First-principles data

HfZrO4 (P212121)
functional: DFT (PBEsol)
excess enthalpy over a mechanical mixture of Pbca HfO2 and Pbca ZrO2: 0.869 meV atom⁻¹